formula  space group  case  functional  net magnetic moment μ [Bohr magnetons per atom]
LaMoO4  I4_1/amd, #141  -  HSE  0.17
Eu2PBr  R-3m, #166  +2% uniaxial strain parallel to [11-20]  BEEF-vdW  3.50